Calculated properties

crystal	case	functional	remark	log₁₀ D<sub>eff</sub> (cm² s⁻¹) at 100 °C, accounting for trapping in charge state -1, with the Fermi level at the conduction-band minimum	log₁₀ D<sub>eff</sub> (cm² s⁻¹) at 200 °C, accounting for trapping in charge state -1, with the Fermi level at the conduction-band minimum	log₁₀ D<sub>eff</sub> (cm² s⁻¹) at 300 °C, accounting for trapping in charge state -1, with the Fermi level at the conduction-band minimum	log₁₀ D<sub>eff</sub> (cm² s⁻¹) at 400 °C, accounting for trapping in charge state -1, with the Fermi level at the conduction-band minimum
a-InGaZnO<sub>4</sub> with interstitial H	168-atom sample no. 5	r2SCAN + transition-state theory	a learned potential made the glass; the activation energy is too high, to judge by measurements	-17.4	-14.1	-12.0	-10.5